formula; symmetry; case; method; remark; E_surf [J/m2]
PdAuIn2; P4/mmm; (110) surface, 7.0 Å film; LDA; doubtful: it includes the strain energy of another functional's geometry; 1.0
MgAgSn; F-43m; (110) surface, 9.1 Å film; PET-MAD-S 1.6 (machine-learned potential); -; 0.9
Mn3Si; Pmmn; (100) surface, 6.1 Å thick; PET-OMat-S (machine-learned potential); -; 1.8
W2Ga2Al7; C2/m; (010) surface, 8.1 Å film; PET-OMat-S (machine-learned potential); -; 1.2
Ir3Mg2Sb; P-3m1; (10-10) surface, 7.7 Å thick; r2SCAN+SOC; doubtful: it includes the strain energy of another functional's geometry; 1.7
NbRhO4; I41md; (110) surface, 11.9 Å thick; WC; doubtful: it includes the strain energy of another functional's geometry; 1.4
Zn2PdY3; P4/mmm; (110) surface, 5.0 Å thick; MACE-MPA-0 (machine-learned potential); -; 0.9
NiFe3; Immm; (100) surface, 8.6 Å thick; PBEsol; -; 2.7
MgBaS2; Pnma; (100) surface, 7.1 Å thick; r2SCAN+SOC; doubtful: it includes the strain energy of another functional's geometry; 0.6
NiYP2; I-4m2; (100) surface, 7.5 Å thick; PBEsol; -; 1.8
PtSbAs; P213; (001) surface, 9.3 Å thick; rMS-RPBEl; doubtful: it includes the strain energy of another functional's geometry; 0.9
YCaS2; P4/mmm; (110) surface, 11.0 Å thick; r2SCAN+rVV10; doubtful: it includes the strain energy of another functional's geometry; 0.8
alpha-CuAlBr4; P-42c; (101) surface, 10.0 Å film; HSE06; -; 0.0
ZrHf4C5; I4/m; (001) surface, 9.2 Å thick; HISS; doubtful: it includes the strain energy of another functional's geometry; 1.9
ZnBe2Te3; Cc; (010) surface, 6.1 Å thick; r2SCAN+rVV10; -; 0.5
CuPt2; Cmcm; (100) surface, 3.8 Å thick; HSE06; doubtful: it includes the strain energy of another functional's geometry; 1.9
CoNi5; Cmmm; (100) surface, 10.4 Å film; r2SCAN+rVV10; -; 2.8
Sr2AuN; R3m; (11-20) surface, 7.6 Å film; optB88-vdW; doubtful: it includes the strain energy of another functional's geometry; 1.0
Co3Mo2Si4; Imm2; (010) surface, 17.3 Å thick; r2SCAN; -; 2.4
Ca3N2; R-3c; (10-10) surface, 3.5 Å film; LDA; doubtful: it includes the strain energy of another functional's geometry; 1.0
Zr2CoNi; P21/m; (010) surface, 8.0 Å film; LDA; doubtful: it includes the strain energy of another functional's geometry; 2.2
Zr2TiN2; C2/m; (010) surface, 4.6 Å film; r2SCAN+SOC; doubtful: it includes the strain energy of another functional's geometry; 1.7
Sr2ZnWO6; I4/m; (100) surface, 5.5 Å film; HSE12s; doubtful: it includes the strain energy of another functional's geometry; 0.9
Cu2Pd3; P4/mmm; (101) surface, 10.8 Å thick; HSE06; doubtful: it includes the strain energy of another functional's geometry; 1.5